Calculated properties

| Crystal | Space group | System | Functional | Remark | Result | expt. |
|---|---|---|---|---|---|---|
| Cu2SiS3 | Cmc21 | - | DD-r2SCANH | - | calculated widest gap near the Fermi level 2.650 eV; calculated gap between filled and empty levels 2.650 eV | Cu2SiS3 (phase not stated): band gap = 2.56 eV |
| Mo2 S1 Se7 Ti1 W1 | P1 | close pair | TM | - | density of states within about 0.4 eV of the Fermi level 0.366 states/eV per atom | - |
| CuPd6AuSn4 | P-3m1 | (10-10) surface, 3.9 Å film | r2SCAN meta-GGA | - | mean distance to the nearest neighbour 2.623 Å; distance between the film's outermost nuclei 2.925 Å; shortest distance between two atoms 2.564 Å | - |
| Cd1 Ge1 O6 Te1 | P312 | (11-20) slab, 7.6 Å film | mBEEF | doubtful: it includes the strain energy of another functional's geometry | surface energy 1.34 J/m² | - |